formula & symmetry & system & method & remark & result \\
\hline
Ba3SrSn8 & Pmn21 & - & optB88-vdW & doubtful: it includes the strain energy of another functional's geometry & formation energy -0.52 eV/atom \\
La₃SbTe₂ & Immm & - & PBEsol & - & formation energy -1.52 eV/atom \\
MoRu4Co & R3 & +0.8% biaxial strain in the (0001) plane & PBEsol & - & density of states within about 0.2 eV of the Fermi level 1.185 states/eV per atom; energy relative to the unstrained cell 3.119 meV/atom; mean in-plane stress, positive in tension 4.668 GPa \\
GaHf₃N₂ & Immm & - & LDA & - & density of states within about 0.2 eV of the Fermi level 0.294 states/eV per atom \\
ZnMgLi₂As₂ & P-4m2 & - & PET-MAD-S 1.6 (machine-learned potential) & - & mean lattice thermal conductivity at 300 K 5.083 W/(m K); lattice thermal conductivity across the c axis at 300 K 5.589 W/(m K); lattice thermal conductivity along the c axis at 300 K 4.069 W/(m K); mean lattice thermal conductivity at 300 K with a single isotope of each element 5.269 W/(m K) \\
Li3PS4 & P-43m & - & BLYP & - & formation energy -0.96 eV/atom \\
Na2AlGaS3Te & P1 & - & r2SCAN & - & formation energy -1.15 eV/atom \\
Ge₃PbC₄ & P-6m2 & - & GFN1-xTB (tight binding) & doubtful: it relaxed to a cell whose proportions differ from the given one's by over 8% & volume 19.9 Å³/atom \\